Calculations on the O atom (of those within 4 Å) whose 1s level changes most at an O vacancy (charge 0) in amorphous In-Ga mixed oxide with a molar In-to-Ga ratio of 2:1 with HSE06 on r2SCAN geometries (remark: such values missed their lab check; a learned potential made the glass; some sites may ionize in a larger cell; some sites include a lasting rearrangement of the glass) yield an average magnitude of C_Q = e²qQ/h for ¹⁷O across 6 sites of 4.40 MHz, a ¹⁷O C_Q magnitude (min of 6 sites) of 2.30 MHz, a largest absolute ¹⁷O quadrupole coupling constant C_Q among 6 sites of 5.64 MHz and a 1σ spread in the magnitude of C_Q(¹⁷O) across 6 sites of 1.22 MHz.

With ωB97M-V/SMD//B3LYP-D4, we obtain for the aqueous cleavage of the Sn-O bond of Sn(OH)3-OSi(OH)3 (a cluster model of a silicate of Sn) by HF with H3O⁺ (3 further explicit waters, etchant at 1 mol/L, its parts already together, a path on which the metal first binds the new group) (remark: this method missed its lab check; the change with temperature is unreliable; the metal has fewer neighbors than in many solids, so may react far more easily than its film; the metal may hold too few waters; ωB97M-V's barriers on metals are below measured ones; forms with a further bridge, which can be much lower, were left out) a Gibbs free energy barrier at 80 °C (largest rise from the reactants or any preceding minimum) of 72.9 kJ/mol and a log10 of the per-bond transition state theory rate in s⁻¹ at 80 °C with 1 M preformed etchant complex of 2.1.